DFT results

clean α-Al$_{2}$O$_{3}$(0001), O atom (in C2F3O2; bonded to C, and to Al of the surface) of reacted CF3COOH (split into C2F3O2 (on Al) and H (on O)), areal coverage of 0.73 per square nanometer
functional: PBEsol ΔSCF on r2SCAN+rVV10 geometries
remark: its lab check passed, but had no case like this; other products may be lower
O 1s binding energy (referenced to the vacuum level of the adsorbate-free surface, calibrated to one measured line): 537.72 eV
O 1s BE shift from the substrate signal: 2.26 eV

bare Mo(110) slab, O atom (bonded to C and Al, and to 2 Mo of the surface) of intact adsorbed AlMe2(OiPr), areal coverage of 0.89 per square nanometer
functional: RPBE ΔSCF on r2SCAN+rVV10 geometries
remark: its lab check passed, but had no case like this; at best metastable, as a reacted form is lower
O 1s core-level binding energy relative to E$_{F}$ (calibrated against one experimental peak): 532.06 eV